[PBEsol] Nb₂TaGeO₈ [Pmm2, no. 25], at 2 GPa: longest Nb–neighbour distance in the first coordination sphere = 2.340 Å, volumetric strain = -1.443 %
[PBEsol] HfTaNb2C4 [C2/m], -2% biaxial strain in the (001) plane: longest Nb–neighbour distance in the first coordination sphere = 2.261 Å, lattice strain perpendicular to the (001) planes = 1.093 %
[PBEsol] Pb₂SbNbO₆ [Amm2, no. 38], -1.2% biaxial strain in the (001) plane: longest Nb–neighbour distance in the first coordination sphere = 1.909 Å, lattice strain perpendicular to the (001) planes = 4.980 %
[PBEsol] NbTi₃O₈ (niobium titanium oxide) [C2/m, no. 12], -2.4% biaxial strain in the (001) plane: longest Nb–neighbour distance in the first coordination sphere = 2.001 Å, lattice strain perpendicular to the (001) planes = 2.965 %
[rev-vdW-DF2] NbWMo₂S₈ (niobium tungsten molybdenum sulfide) [Pmm2, no. 25], -1% uniaxial strain along [010]: longest Nb–neighbour distance in the first coordination sphere = 2.455 Å, ⟨ε_⊥⟩ = 0.042 %
[PBEsol] FeNbO4 [Cmmm] (remark: not the ground state): longest Nb–neighbour distance in the first coordination sphere = 1.994 Å
[PBEsol] ScTaNb₂Mn₂ intermetallic [Imm2, no. 44]: longest Nb–neighbour distance in the first coordination sphere = 3.000 Å
[PBEsol] Ti₅NbN₆ (titanium niobium nitride) [C2/m, no. 12], +3% biaxial strain in the (001) plane: longest Nb–neighbour distance in the first coordination sphere = 2.210 Å, lattice strain perpendicular to the (001) planes = -1.674 %